DFT results

Compound & Space group & Case & Functional & Lowest optical phonon frequency at Γ (imaginary shown as negative) [cm-1] \\
\hline
Si$_{2}$GeSn & No. 160 & +2.4% uniaxial strain along [1-100], other dimensions held & PET-MAD-S 1.6 (machine-learned potential) & 65.52 \\
SiGe & No. 53 & - & MACE-MPA-0 (machine-learned potential) & 87.23 \\
ZnIn2Se4 & I-4 & +2% biaxial strain in the (001) plane & PBEsol & 65.66 \\
C15 Au$_{2}$Na & - & - & PBE & 55.82 \\
Cd$_{2}$SSe & - & two-dimensional crystal & PET-OMAD-S (machine-learned potential) & 53.40 \\
2H-SnS2 & P-3m1 & +1% biaxial strain in the (0001) plane & vdW-DF-cx & 197.8 \\
Al$_{6}$N$_{5}$P & No. 8 & - & MACE-MPA-0 (machine-learned potential) & 141.7 \\
HfNbC2 & P4/mmm & +4.5% biaxial strain in the (001) plane & PBEsol & 162.6 \\